First-principles data

- hydroxylated α-cristobalite SiO2(101) (single silanols, 4.9 OH/nm²), band of the umbrella of CH3 bonded to Si (3 modes per cell) at the reacting site before the step O-SiMe3* + WF6 → O-WF5* + SiMe3F (earlier: SiMe3(NMe2) binds at O-H and loses NMe2 as HNMe2), lateral cell size 1.6 nm²: PBEsol (remark: not checked against measurements; rough, from few k-points) total in-plane IR intensity per cell (both components added) 100 km/mol
- clean Si(111)-2×2 with adatoms, band of the bend of SiH bonded to four Si (2 modes per cell) at the reacting site after the step SiH4(g) → SiH3* + H* (at an adatom and the nearest rest atom (bare Si and bare Si)), 1.5 nm² cell: rev-vdW-DF2 (remark: not checked against measurements; the product may have lower forms) infrared intensity per cell for polarization perpendicular to the surface 0.0 km/mol